Computed values

Pd$_{15}$P$_{2}$ (space group R-3), after r2SCAN structural relaxation | HSE06 hybrid DFT | ballistic conductance per area (across the (0001) plane): 0.317 ×10¹⁵ S/m² | ballistic conductance per area (across the (10-10) plane): 0.333 ×10¹⁵ S/m² | ballistic conductance per area (across the (11-20) plane): 0.332 ×10¹⁵ S/m² | ballistic conductance per area (across the (10-11) plane): 0.330 ×10¹⁵ S/m²
beta-Ga2O3 (space group C2/m), Tc on Ga's site, on the Ga site with 4 O neighbours at a mean 1.84 Å, net spin 1 μB at charge +3 and 2 μB at charge +2, in a metastable form at charge +2 | DD-r²SCAN (remark: the host also self-traps holes; such values missed their lab check) | vertical emission energy if radiative (hole capture at charge +2): 0.32 eV | vertical photoionization energy (hole release from charge +3): 2.66 eV
wurtzite-type Al$_{0.75}$Sc$_{0.25}$N with gallium substituted on 25% of the cation sites, σ = 0, monodomain, single SQS configuration, Al$_{24}$Sc$_{12}$Ga$_{12}$N$_{48}$ | r²SCAN+rVV10 (remark: not checked against measurements) | elastic constant C11: 321 GPa | elastic constant C12: 146 GPa | elastic constant C13: 126 GPa | elastic constant C33: 263 GPa | elastic constant C44: 96 GPa
the reaction Al(MeCp)(CH3)2* → Al(MeCp)(CH3)* + CH3* on Al/Sc-terminated Al3Sc(111) | r²SCAN+rVV10//rev-vdW-DF2 (remark: this method puts whole depositions too far uphill) | reaction energy (each species adsorbed separately): -0.03 eV
freestanding (110)-oriented tetragonal HfO$_{2}$ (P42/nmc) thin film with a thickness of 6 cation layers, indexing cell 3.6 Å × 3.6 Å × 5.2 Å, NH$_{3}$ uptake of 1 per 26 Å² per side | LDA on r²SCAN+rVV10 geometries (remark: not checked against measurements; the film left that phase as it relaxed, and what it became depends on the search; sensitive to the arrangement of H) | magnitude of the difference between its faces' vacuum levels: 0.00 eV
gas-phase dissociation AlBr3(NCMe)⁺ → AlBr3 + MeCN⁺, NCMe: acetonitrile | ωB97M-V//ωB97X-D3(BJ) (remark: not checked against measurements) | dissociation energy at 0 K: 3.93 eV
C$_{2}$H$_{4}$ adsorbed on the clean W(110) surface, associative (non-dissociative) adsorption at 0.88 nm⁻² | vdW-DF2 | shortest bond from adsorbate C to surface W: 2.24 Å
clean NiAl(110) surface, O atom (in C5CrO5; bonded to Cr, and to 2 Al and Ni of the surface) of reacted Cr(CO)6 (split into C5CrO5 (on Al and Ni) and CO (on Ni)), surface coverage 1.08 nm⁻² | PBEsol ΔSCF on r²SCAN+rVV10 geometries (remark: its lab check passed, but had no case like this; other products may be lower) | core-level O 1s binding energy (from the Fermi level, calibrated to one measured line): 530.26 eV
Pt2Si (space group I4/mmm), (101) surface, outer planes as cut: Pt/Si/Pt/Pt at depths of 0.0/0.8/1.7/3.3 Å, axes: 4.0 × 4.0 × 6.0 Å | r²SCAN+rVV10//rev-vdW-DF2 (remark: not checked against measurements) | surface energy: 1.70 J/m2
gas-phase ion-pair formation e⁻ + FeMe2 → FeMe⁺ + CH3⁻ + e⁻ | ωB97M-V//ωB97X-D3(BJ) (remark: not checked against measurements) | thermochemical threshold energy at 0 K: 9.65 eV
bare α-Al2O3(0001), intact adsorbed Ti(OiPr)4, coverage 0.73 per nm² | r²SCAN on r²SCAN+rVV10 geometries | shift of the vacuum level by the adsorbate (relative to the adsorbate-free surface): -0.88 eV
θ-CuAl$_{2}$ asymmetric 31° (-5 -3 4)/(-3 2 1) GB with interstitial C, rank 1 among 95 sites, lowest MLIP energy first, solute density 0.91 nm⁻² | r²SCAN + Landauer transport (remark: this method missed its lab check on pure metals' clean boundaries) | specific resistance added to the clean boundary's: 0.105 fΩ m² | specific resistance: 1.10 fΩ m² | mean electron reflection probability (incident from the (-5 -3 4) grain): 51.9 % | mean electron reflection probability (incident from the (-3 2 1) grain): 50.4 % | Landauer conductance per area: 0.4629 ×10¹⁵ S/m²